Computed values

Crystal & Symmetry & Theory & Result \\
\hline
O$_{9}$ScSr$_{3}$V$_{2}$ & P$\bar{3}$m1 & r2SCAN+U & permittivity at 633 nm (ε1) 5.5; permittivity at 633 nm (ε2) 0.05 \\
Am$_{2}$BaFr$_{2}$O$_{7}$ & I4/mmm & r2SCAN shifted to the HSE06 gap & refractive index at long wavelengths 2.14; electronic permittivity 4.58; refractive index at 589 nm 2.24; birefringence at long wavelengths 0.067; birefringence at 589 nm 0.052; Abbe number 12 \\
Pt$_{3}$Rb & Pmmn & r2SCAN & unscreened plasma energy of free electrons 4.44 eV; least unscreened plasma energy over polarisations 0.40 eV; lowest plasmon 6.90 eV; plasmonic quality −ε1/ε2 at 633 nm 0.98; sunlight absorbed by an opaque piece 43 %; daylight through a 10 nm film 43 % \\
Cu$_{2}$F$_{8}$Zn & P2$_{1}$/c & r2SCAN & shear modulus 20.9 GPa; Young's modulus 54.2 GPa; Poisson ratio 0.30; density 4.35 g/cm³; hydrostatic bulk modulus 40.3 GPa; universal anisotropy index 2.1 \\
Au$_{2}$Sn$_{2}$Sr & C2/m & r2SCAN & resistivity times mean free path along worst axis 15.5 ×10⁻¹⁶ Ω m² \\
Br$_{6}$CaMnRb$_{2}$ & R$\bar{3}$ & r2SCAN+U+rVV10 & electron mass (in the ab plane) 4.4 m_e \\
CaCs$_{2}$S$_{4}$Zn$_{2}$ & C2/m & r2SCAN+rVV10 & nearest neighbours (Zn–S) 2.27 Å; nearest neighbours (Ca–S) 2.80 Å; nearest neighbours (Cs–S) 3.48 Å \\
La$_{3}$N$_{5}$S$_{2}$Ta$_{2}$ & I4/mmm & r2SCAN shifted to the HSE06 gap & theoretical onset above band gap 0.16 eV; onset of direct absorption at 10 per μm 2.17 eV; direct absorption at 589 nm 9.5 per μm; efficiency of an ideal solar cell 0.5 μm thick by direct absorption 26.8 % \\
AlPt$_{3}$Zn$_{2}$ & Cmmm & r2SCAN & absorption of a small sphere in water (400 to 700 nm) 20 μm²/μm³; absorption of a small sphere in water (700 to 1350 nm) 5.7 μm²/μm³ \\
Ba$_{3}$Ga$_{3}$N$_{5}$ & P$\bar{1}$ & r2SCAN shifted to the HSE06 gap & refractive index at long wavelengths 2.42; electronic permittivity 5.87; refractive index at 589 nm 2.58; birefringence at long wavelengths 0.087; birefringence at 589 nm 0.133; onset of direct absorption at 1 per μm 2.64 eV \\
BaCa$_{3}$Se$_{4}$ & P4/mmm & r2SCAN+rVV10 & elastic constant (C11) 86.3 GPa; elastic constant (C12) 41.3 GPa; elastic constant (C13) 17.1 GPa; elastic constant (C33) 113 GPa; elastic constant (C44) 23.3 GPa; elastic constant (C66) 47.0 GPa \\
Hg$_{2}$InLi$_{2}$ & P4/mbm & r2SCAN & theoretical band gap with spin-orbit coupling 0.00 eV \\